C8H5NiS5 (space group P21), at 1.5 GPa
functional: r²SCAN+rVV10
maximum local spin moment: 0.452 μB

ThCr2Si2-type BaPd2As2, at 3 GPa
functional: GGA-PBEsol
lattice parameter a: 4.403 Å
c-axis lattice parameter: 10.26 Å
density ρ: 8.350 g/cm³
average nearest-neighbor distance: 2.703 Å
shortest Ba–X distance (X in the first shell): 3.377 Å
maximum distance from Ba to its first-shell neighbors: 3.820 Å
experiment: BaPd2As2 (high-temperature form, ThCr2Si2 type, I4/mmm) at ambient pressure: a = 4.486, c = 10.315 Å

VBr2I (space group Ama2), spins 90° spiral
functional: LDA
maximum local spin moment: 1.625 μB
energy with respect to the calculation started from parallel spins: 3.669 meV per V atom

Ti2Ru2Co2ZnAl (space group P-4m2)
functional: r²SCAN
V/N: 13.0 A^3/atom